Computed values

## intermetallic PtAl₂ (No. 225), fluorite-type structure, under a constant hydrostatic pressure of 4 GPa, in shear on (001) along [110], other stresses relaxed, stress and strain counted from the hydrostatic state
DFT-r2SCAN results
strain enthalpy at 1.4% shear strain: 0.5 meV atom⁻¹
strain enthalpy at 3.5% shear strain: 3.2 meV atom⁻¹
strain enthalpy at 7% shear strain: 12.5 meV atom⁻¹